Relaxed structures from a DFT study of Cu(Me-amd) adsorbed on Al-terminated θ-CuAl2(001) precovered with 21.9 Cu per nm²

They can include metastable forms and reference structures, such as a clean host or a free molecule. Learned potentials proposed many of the starting structures, and made any amorphous part.

A slab (Al64C4Cu57H9N2), relaxed in rev-vdW-DF2 with the first 48 atoms held:
136
Lattice="12.0884 0 0 0 12.0884 0 0 0 27.5" pbc="T T F"
Al 3.979 0.957 6
Al 10.023 0.957 6
Al 0.957 2.065 6
Al 7.001 2.065 6
Al 5.088 3.979 6
Al 11.132 3.979 6
Al 2.065 5.088 6
Al 8.11 5.088 6
Al 3.979 7.001 6
Al 10.023 7.001 6
Al 0.957 8.11 6
Al 7.001 8.11 6
Al 5.088 10.023 6
Al 11.132 10.023 6
Al 2.065 11.132 6
Al 8.11 11.132 6
Cu 0 0 7.218
Cu 6.044 0 7.218
Cu 3.022 3.022 7.218
Cu 9.066 3.022 7.218
Cu 0 6.044 7.218
Cu 6.044 6.044 7.218
Cu 3.022 9.066 7.218
Cu 9.066 9.066 7.218
Al 2.065 0.957 8.435
Al 8.11 0.957 8.435
Al 5.088 2.065 8.435
Al 11.132 2.065 8.435
Al 0.957 3.979 8.435
Al 7.001 3.979 8.435
Al 3.979 5.088 8.435
Al 10.023 5.088 8.435
Al 2.065 7.001 8.435
Al 8.11 7.001 8.435
Al 5.088 8.11 8.435
Al 11.132 8.11 8.435
Al 0.957 10.023 8.435
Al 7.001 10.023 8.435
Al 3.979 11.132 8.435
Al 10.023 11.132 8.435
Cu 0 0 9.653
Cu 6.044 0 9.653
Cu 3.022 3.022 9.653
Cu 9.066 3.022 9.653
Cu 0 6.044 9.653
Cu 6.044 6.044 9.653
Cu 3.022 9.066 9.653
Cu 9.066 9.066 9.653
Al 11.104 10.047 10.592
Al 5.118 10.046 10.712
Al 10.004 0.915 10.828
Al 11.148 3.895 10.841
Al 5.123 3.974 10.768
Al 8.064 5.02 10.808
Al 2.128 5.092 10.782
Al 10.067 6.973 10.771
Al 0.949 8.11 10.755
Al 2.132 11.159 10.793
Al 4.021 0.971 10.859
Al 1 1.999 10.889
Al 7.004 2.042 10.879
Al 4.033 7.034 10.883
Al 7.117 8.066 10.865
Al 8.136 11.103 10.879
Cu 3.08 3.014 12.123
Cu 9.002 2.983 12.125
Cu 0.09 5.852 12.135
Cu 3.062 9.085 12.108
Cu 9.234 9.052 12.147
Cu 0.056 11.92 12.108
Cu 6.081 12.054 12.118
Cu 6.07 6.082 12.182
Cu 5.414 8.576 12.602
Cu 8.506 6.614 12.664
Cu 11.756 9.335 12.721
Al 10.979 1.768 13.214
Al 2.162 0.986 13.348
Al 0.835 3.572 13.318
Cu 2.457 5.305 13.296
Al 8.004 1.021 13.411
Al 5.017 1.704 13.443
Al 10.264 4.802 13.411
Al 1.44 7.578 13.376
Al 7.221 10.167 13.351
Al 10.04 11.118 13.374
Al 4.769 4.419 13.457
Al 1.586 10.482 13.531
Al 4.311 10.83 13.585
Al 7.438 4.424 13.681
Al 10.635 7.469 13.68
Al 4.139 6.97 13.947
Al 6.794 7.575 14.314
Cu 9.245 2.949 14.633
Cu 0.071 12.074 14.638
Cu 3.218 2.921 14.695
Cu 0.119 5.849 14.712
Cu 8.932 8.886 14.795
Cu 3.006 8.982 14.806
Cu 6.092 12.011 14.889
Cu 8.71 6.239 15.124
Cu 3.749 0.555 15.346
Cu 11.637 2.865 15.311
Cu 5.773 3.173 15.337
Cu 0.488 8.833 15.251
Cu 8.444 11.356 15.254
Cu 10.139 0.877 15.547
Cu 3.875 5.082 15.742
Cu 2.179 6.804 15.66
Cu 10.724 10.343 15.702
Cu 1.534 1.557 15.817
Cu 1.517 4.24 15.834
Cu 6.195 5.641 15.763
Cu 6.754 9.722 15.767
Cu 7.637 1.606 15.853
Cu 1.922 11.038 15.89
Cu 10.418 4.835 16.041
Cu 10.635 7.514 16.092
Cu 4.79 7.719 16.173
Cu 4.423 10.405 16.165
Cu 7.963 4.102 16.265
Cu 7.441 7.574 16.7
N 4.67 8.93 17.797
H 2.643 8.418 17.866
N 6.989 9.125 17.9
H 9.053 9.459 17.98
C 3.406 8.82 18.546
C 5.783 9.304 18.465
C 8.162 9.693 18.578
H 8.1 10.792 18.657
H 3.038 9.794 18.91
H 3.506 8.127 19.398
H 8.299 9.267 19.585
C 5.699 9.947 19.822
H 6.249 10.899 19.82
H 4.67 10.141 20.132
H 6.176 9.304 20.578

A slab (Al64C4Cu57H9N2), relaxed in rev-vdW-DF2 with the first 48 atoms held:
136
Lattice="12.0884 0 0 0 12.0884 0 0 0 27.5" pbc="T T F"
Al 3.979 0.957 6
Al 10.023 0.957 6
Al 0.957 2.065 6
Al 7.001 2.065 6
Al 5.088 3.979 6
Al 11.132 3.979 6
Al 2.065 5.088 6
Al 8.11 5.088 6
Al 3.979 7.001 6
Al 10.023 7.001 6
Al 0.957 8.11 6
Al 7.001 8.11 6
Al 5.088 10.023 6
Al 11.132 10.023 6
Al 2.065 11.132 6
Al 8.11 11.132 6
Cu 0 0 7.218
Cu 6.044 0 7.218
Cu 3.022 3.022 7.218
Cu 9.066 3.022 7.218
Cu 0 6.044 7.218
Cu 6.044 6.044 7.218
Cu 3.022 9.066 7.218
Cu 9.066 9.066 7.218
Al 2.065 0.957 8.435
Al 8.11 0.957 8.435
Al 5.088 2.065 8.435
Al 11.132 2.065 8.435
Al 0.957 3.979 8.435
Al 7.001 3.979 8.435
Al 3.979 5.088 8.435
Al 10.023 5.088 8.435
Al 2.065 7.001 8.435
Al 8.11 7.001 8.435
Al 5.088 8.11 8.435
Al 11.132 8.11 8.435
Al 0.957 10.023 8.435
Al 7.001 10.023 8.435
Al 3.979 11.132 8.435
Al 10.023 11.132 8.435
Cu 0 0 9.653
Cu 6.044 0 9.653
Cu 3.022 3.022 9.653
Cu 9.066 3.022 9.653
Cu 0 6.044 9.653
Cu 6.044 6.044 9.653
Cu 3.022 9.066 9.653
Cu 9.066 9.066 9.653
Al 2.089 5.12 10.646
Al 10.103 7.068 10.745
Al 7.045 8.11 10.728
Al 5.069 10.095 10.703
Al 10.025 0.953 10.829
Al 1.031 1.951 10.796
Al 7.02 2.063 10.829
Al 5.145 4 10.773
Al 11.1 3.957 10.791
Al 8.147 5.116 10.837
Al 11.114 10.051 10.807
Al 2.087 11.133 10.843
Al 8.105 11.157 10.846
Al 3.997 0.953 10.88
Al 4.025 7.008 10.921
Al 0.961 8.076 10.855
Cu 3.155 3.022 12.075
Cu 8.998 3 12.136
Cu 3.026 9.014 12.144
Cu 8.998 9.13 12.093
Cu 12.076 12.067 12.146
Cu 6.073 0.1 12.163
Cu 12.018 5.941 12.233
Cu 6.157 6.123 12.191
Cu 5.557 8.671 12.575
Cu 11.289 8.367 12.722
Al 0.757 3.579 12.818
Cu 9.139 6.497 12.893
Cu 2.553 5.449 12.989
Al 4.268 10.812 13.347
Al 1.321 10.333 13.386
Al 10.483 1.487 13.512
Al 4.771 4.453 13.514
Al 7.427 10.435 13.543
Al 7.526 1.642 13.642
Al 7.551 4.547 13.65
Al 4.541 1.588 13.681
Al 1.386 7.539 13.696
Al 10.547 10.711 13.662
Al 1.538 0.993 13.837
Al 10.367 4.344 13.758
Al 4.141 7.172 13.874
Al 7.076 7.539 14.136
Cu 2.61 3.233 14.446
Cu 9.283 8.684 14.48
Cu 0.676 5.168 14.732
Al 11.06 6.849 14.873
Cu 5.995 12.004 14.917
Cu 8.961 0.031 14.975
Cu 2.905 9.158 15.033
Cu 5.469 9.381 15.025
Cu 12.078 2.783 15.078
Cu 6.032 3.146 15.131
Cu 12.067 9.095 15.072
Cu 3.469 11.952 15.309
Cu 8.778 6.159 15.391
Cu 11.456 0.384 15.603
Cu 2.47 6.543 15.696
Cu 6.419 5.593 15.81
Cu 1.283 11.04 15.782
Cu 9.849 2.2 15.931
Cu 4.121 4.742 15.948
Cu 7.642 10.322 15.987
Cu 8.209 3.893 16.081
Cu 10.659 4.626 16.148
Cu 7.456 1.486 16.203
Cu 4.027 2.17 16.152
Cu 4.753 7.297 16.195
Cu 10.264 10.362 16.182
Cu 1.676 1.407 16.251
Cu 7.273 7.915 16.536
Cu 1.827 3.995 16.551
Cu 9.885 7.909 16.718
N 7.5 9.441 17.912
H 5.406 9.569 17.884
N 9.828 9.297 18.112
H 11.876 8.992 18.4
C 8.64 9.71 18.593
C 6.232 9.844 18.552
H 6.167 10.932 18.718
C 11.036 9.446 18.942
H 11.298 10.501 19.125
H 6.086 9.325 19.514
H 8.008 11.435 19.697
H 10.93 8.925 19.908
C 8.555 10.496 19.871
H 9.538 10.742 20.279
H 7.992 9.935 20.634

A slab (Al64C4Cu57H9N2), relaxed in rev-vdW-DF2 with the first 48 atoms held:
136
Lattice="12.0884 0 0 0 12.0884 0 0 0 27.5" pbc="T T F"
Al 3.979 0.957 6
Al 10.023 0.957 6
Al 0.957 2.065 6
Al 7.001 2.065 6
Al 5.088 3.979 6
Al 11.132 3.979 6
Al 2.065 5.088 6
Al 8.11 5.088 6
Al 3.979 7.001 6
Al 10.023 7.001 6
Al 0.957 8.11 6
Al 7.001 8.11 6
Al 5.088 10.023 6
Al 11.132 10.023 6
Al 2.065 11.132 6
Al 8.11 11.132 6
Cu 0 0 7.218
Cu 6.044 0 7.218
Cu 3.022 3.022 7.218
Cu 9.066 3.022 7.218
Cu 0 6.044 7.218
Cu 6.044 6.044 7.218
Cu 3.022 9.066 7.218
Cu 9.066 9.066 7.218
Al 2.065 0.957 8.435
Al 8.11 0.957 8.435
Al 5.088 2.065 8.435
Al 11.132 2.065 8.435
Al 0.957 3.979 8.435
Al 7.001 3.979 8.435
Al 3.979 5.088 8.435
Al 10.023 5.088 8.435
Al 2.065 7.001 8.435
Al 8.11 7.001 8.435
Al 5.088 8.11 8.435
Al 11.132 8.11 8.435
Al 0.957 10.023 8.435
Al 7.001 10.023 8.435
Al 3.979 11.132 8.435
Al 10.023 11.132 8.435
Cu 0 0 9.653
Cu 6.044 0 9.653
Cu 3.022 3.022 9.653
Cu 9.066 3.022 9.653
Cu 0 6.044 9.653
Cu 6.044 6.044 9.653
Cu 3.022 9.066 9.653
Cu 9.066 9.066 9.653
Al 8.115 5.045 10.737
Al 2.067 5.061 10.738
Al 5.142 9.996 10.658
Al 4.025 1.011 10.785
Al 0.936 2.089 10.821
Al 7.019 2.078 10.847
Al 5.126 3.95 10.825
Al 11.15 3.968 10.834
Al 3.999 7.018 10.824
Al 8.163 11.109 10.789
Al 2.072 11.164 10.802
Al 10.03 0.942 10.852
Al 10.089 7.021 10.904
Al 1.07 8.04 10.858
Al 11.154 9.981 10.878
Al 7.053 8.091 10.984
Cu 6.146 -0.001 12.061
Cu 12.014 0.011 12.113
Cu 3.062 3.048 12.062
Cu 9.125 2.99 12.092
Cu 0.017 5.968 12.073
Cu 6.015 6.005 12.082
Cu 3.123 9.126 12.135
Cu 9.159 8.979 12.248
Cu 2.338 6.515 12.741
Cu 8.348 6.454 12.704
Cu 11.751 8.385 12.889
Cu 5.561 9.746 13.048
Al 3.876 11.574 12.979
Al 1.858 1.254 13.235
Al 8.024 1.192 13.311
Al 5.151 2.087 13.346
Al 4.184 4.858 13.317
Al 10.207 4.865 13.336
Al 11.111 1.986 13.372
Al 7.163 4.013 13.412
Al 1.101 4.109 13.381
Al 1.276 10.361 13.356
Al 7.799 10.646 13.545
Al 4.46 7.603 13.677
Al 10.519 10.58 13.73
Al 7.157 8.143 14.046
Al 9.866 7.407 14.379
Cu 5.949 12.018 14.54
Cu 3.079 3.041 14.605
Cu 6.125 5.952 14.567
Cu 12.075 6.176 14.585
Al 1.774 8.003 14.592
Cu 3.518 9.787 14.571
Cu 0.209 0.012 14.656
Cu 9.164 2.955 14.747
Cu 2.675 0.039 15.169
Cu 11.486 3.701 15.213
Cu 8.739 12.037 15.324
Cu 6.94 2.098 15.374
Cu 5.21 3.864 15.431
Cu 3.471 6.074 15.394
Cu 11.6 8.67 15.469
Cu 1.119 2.058 15.583
Cu 9.068 9.42 15.556
Cu 4.537 1.468 15.804
Cu 1.591 4.591 15.839
Cu 9.843 5.38 15.781
Cu 6.697 9.973 15.78
Cu 10.703 1.377 15.855
Cu 7.588 4.509 15.907
Cu 7.992 6.999 16.014
Cu 5.519 7.726 16.028
Cu 1.397 10.154 15.976
Cu 10.917 10.933 16.204
Cu 4.475 11.042 16.382
Cu 1.237 6.918 16.604
Cu 3.243 8.454 16.579
H 6.968 0.038 17.599
N 5.893 10.33 17.684
N 4.923 8.208 17.887
H 4.427 6.186 18.107
C 6.588 11.439 18.366
C 5.441 9.317 18.454
C 4.694 7.034 18.751
H 7.447 11.074 18.952
H 5.917 12.015 19.025
H 5.604 6.765 19.312
H 3.862 7.187 19.459
C 5.56 9.409 19.95
H 6.568 9.09 20.268
H 5.42 10.438 20.299
H 4.833 8.765 20.455

A slab (Al64C4Cu57H9N2), relaxed in rev-vdW-DF2 with the first 48 atoms held:
136
Lattice="12.0884 0 0 0 12.0884 0 0 0 27.5" pbc="T T F"
Al 3.979 0.957 6
Al 10.023 0.957 6
Al 0.957 2.065 6
Al 7.001 2.065 6
Al 5.088 3.979 6
Al 11.132 3.979 6
Al 2.065 5.088 6
Al 8.11 5.088 6
Al 3.979 7.001 6
Al 10.023 7.001 6
Al 0.957 8.11 6
Al 7.001 8.11 6
Al 5.088 10.023 6
Al 11.132 10.023 6
Al 2.065 11.132 6
Al 8.11 11.132 6
Cu 0 0 7.218
Cu 6.044 0 7.218
Cu 3.022 3.022 7.218
Cu 9.066 3.022 7.218
Cu 0 6.044 7.218
Cu 6.044 6.044 7.218
Cu 3.022 9.066 7.218
Cu 9.066 9.066 7.218
Al 2.065 0.957 8.435
Al 8.11 0.957 8.435
Al 5.088 2.065 8.435
Al 11.132 2.065 8.435
Al 0.957 3.979 8.435
Al 7.001 3.979 8.435
Al 3.979 5.088 8.435
Al 10.023 5.088 8.435
Al 2.065 7.001 8.435
Al 8.11 7.001 8.435
Al 5.088 8.11 8.435
Al 11.132 8.11 8.435
Al 0.957 10.023 8.435
Al 7.001 10.023 8.435
Al 3.979 11.132 8.435
Al 10.023 11.132 8.435
Cu 0 0 9.653
Cu 6.044 0 9.653
Cu 3.022 3.022 9.653
Cu 9.066 3.022 9.653
Cu 0 6.044 9.653
Cu 6.044 6.044 9.653
Cu 3.022 9.066 9.653
Cu 9.066 9.066 9.653
Al 8.139 5.08 10.629
Al 4.039 6.988 10.731
Al 11.123 10.07 10.69
Al 3.974 0.942 10.829
Al 0.934 2.097 10.816
Al 5.125 3.913 10.783
Al 11.141 4.021 10.825
Al 2.023 5.026 10.806
Al 1.021 8.087 10.786
Al 5.078 10.017 10.754
Al 10.023 0.94 10.888
Al 7.03 2.051 10.88
Al 10.063 7.071 10.934
Al 7.051 8.074 10.862
Al 2.097 11.135 10.851
Al 8.089 11.092 10.909
Cu 0.096 0.098 12.07
Cu 2.922 2.91 12.119
Cu 9.133 3.069 12.144
Cu 6.201 5.939 12.137
Cu 3.058 9.117 12.135
Cu 6.006 12.055 12.056
Cu 0 6.119 12.182
Cu 9.061 9.111 12.221
Cu 2.498 6.72 12.568
Cu 11.59 8.725 12.624
Cu 6.484 9.635 12.805
Cu 8.705 5.61 12.874
Al 4.165 4.779 13.142
Al 8.118 0.937 13.184
Al 4.989 1.846 13.306
Al 10.504 10.984 13.345
Al 7.027 3.753 13.441
Al 4.774 7.844 13.507
Al 1.211 10.357 13.471
Al 4.063 10.988 13.461
Al 1.779 1.123 13.586
Al 10.896 1.663 13.551
Al 10.749 4.419 13.626
Al 1.441 4.698 13.675
Al 7.508 7.529 13.845
Al 10.236 7.293 13.949
Al 0.888 7.571 14.305
Al 8.326 10.224 14.435
Cu 6.213 11.714 14.429
Cu 2.963 3.048 14.618
Cu 5.797 5.771 14.585
Cu 9.11 2.967 14.823
Cu 2.922 8.93 14.836
Cu 3.184 6.277 14.875
Cu 0.262 3.003 15.032
Cu 12.07 0.009 15.157
Cu 9.401 0.351 15.195
Cu 5.25 3.347 15.232
Cu 2.438 11.413 15.342
Cu 4.334 0.944 15.518
Cu 7.08 1.693 15.455
Cu 11.871 5.544 15.461
Cu 9.277 5.652 15.462
Cu 6.554 9.099 15.557
Cu 10.461 10.19 15.789
Cu 8.883 8.24 15.926
Cu 0.77 9.638 15.889
Cu 4.631 10.466 15.929
Cu 7.331 4.287 15.974
Cu 1.89 1.54 16.125
Cu 4.668 7.785 16.122
Cu 11.245 7.824 16.164
Cu 2.052 4.535 16.318
Cu 7.03 6.74 16.374
Cu 7.402 11.351 16.417
Cu 1.602 7.169 16.582
Cu 4.71 5.295 16.674
H 11.897 5.045 17.909
N 1.824 5.649 18.008
N 4.119 5.644 18.481
C 0.519 5.402 18.668
C 2.88 5.869 18.864
H 6.138 5.48 19
H 0.079 6.306 19.12
H 0.606 4.617 19.439
C 5.212 5.887 19.426
H 5.375 6.965 19.602
C 2.596 6.376 20.257
H 1.636 6.9 20.305
H 5.037 5.391 20.394
H 3.382 7.066 20.587
H 2.562 5.544 20.979

A slab (Al64Cu56), relaxed in rev-vdW-DF2 with the first 48 atoms held:
120
Lattice="12.0884 0 0 0 12.0884 0 0 0 27.5" pbc="T T F"
Al 3.979 0.957 6
Al 10.023 0.957 6
Al 0.957 2.065 6
Al 7.001 2.065 6
Al 5.088 3.979 6
Al 11.132 3.979 6
Al 2.065 5.088 6
Al 8.11 5.088 6
Al 3.979 7.001 6
Al 10.023 7.001 6
Al 0.957 8.11 6
Al 7.001 8.11 6
Al 5.088 10.023 6
Al 11.132 10.023 6
Al 2.065 11.132 6
Al 8.11 11.132 6
Cu 0 0 7.218
Cu 6.044 0 7.218
Cu 3.022 3.022 7.218
Cu 9.066 3.022 7.218
Cu 0 6.044 7.218
Cu 6.044 6.044 7.218
Cu 3.022 9.066 7.218
Cu 9.066 9.066 7.218
Al 2.065 0.957 8.435
Al 8.11 0.957 8.435
Al 5.088 2.065 8.435
Al 11.132 2.065 8.435
Al 0.957 3.979 8.435
Al 7.001 3.979 8.435
Al 3.979 5.088 8.435
Al 10.023 5.088 8.435
Al 2.065 7.001 8.435
Al 8.11 7.001 8.435
Al 5.088 8.11 8.435
Al 11.132 8.11 8.435
Al 0.957 10.023 8.435
Al 7.001 10.023 8.435
Al 3.979 11.132 8.435
Al 10.023 11.132 8.435
Cu 0 0 9.653
Cu 6.044 0 9.653
Cu 3.022 3.022 9.653
Cu 9.066 3.022 9.653
Cu 0 6.044 9.653
Cu 6.044 6.044 9.653
Cu 3.022 9.066 9.653
Cu 9.066 9.066 9.653
Al 8.12 5.075 10.634
Al 5.09 10.014 10.715
Al 11.148 10.056 10.668
Al 3.993 0.944 10.84
Al 0.931 2.109 10.824
Al 5.116 3.926 10.811
Al 2.024 5.033 10.817
Al 4.035 6.985 10.779
Al 1.057 8.064 10.801
Al 2.115 11.137 10.842
Al 10.012 0.946 10.852
Al 7.012 2.058 10.869
Al 11.133 4.03 10.859
Al 10.068 7.056 10.911
Al 7.053 8.046 10.873
Al 8.095 11.099 10.901
Cu 0.103 0.093 12.065
Cu 2.945 2.922 12.107
Cu 9.109 3.114 12.148
Cu 3.119 9.1 12.137
Cu 6.023 12.013 12.095
Cu 6.181 5.936 12.186
Cu 0.009 6.082 12.17
Cu 9.053 9.101 12.162
Cu 11.572 8.658 12.564
Cu 2.464 6.699 12.661
Cu 8.723 5.73 12.832
Cu 6.316 9.541 12.815
Al 8.08 0.982 13.173
Al 4.156 4.8 13.181
Al 5.076 1.872 13.281
Al 10.513 10.932 13.311
Al 10.889 1.714 13.406
Al 1.204 10.284 13.384
Al 1.86 1.09 13.523
Al 7.064 3.847 13.501
Al 4.052 10.992 13.486
Al 4.671 7.717 13.598
Al 1.335 4.542 13.655
Al 10.688 4.578 13.709
Al 7.382 7.442 13.933
Al 10.086 7.524 14.001
Al 8.24 10.215 14.233
Al 0.731 7.451 14.307
Cu 3.058 3.033 14.582
Cu 6.204 11.685 14.554
Cu 9.208 2.934 14.835
Cu 5.636 5.705 14.844
Cu 2.79 8.846 14.828
Cu 12.011 0.041 15.01
Cu 3.075 6.093 15.018
Cu 9.427 0.37 15.108
Cu 11.956 2.996 15.178
Cu 5.326 3.28 15.271
Cu 2.312 11.395 15.312
Cu 4.215 0.904 15.402
Cu 7.175 1.655 15.471
Cu 9.271 5.844 15.525
Cu 6.409 9.122 15.46
Cu 11.784 5.522 15.746
Cu 0.609 9.633 15.75
Cu 10.344 10.264 15.803
Cu 7.442 4.309 15.938
Cu 4.466 10.417 15.914
Cu 1.725 1.62 15.983
Cu 8.745 8.451 16.018
Cu 4.574 7.718 16.137
Cu 1.766 4.341 16.185
Cu 11.102 7.829 16.228
Cu 7.046 6.798 16.406
Cu 7.735 11.084 16.387
Cu 1.505 7.201 16.522
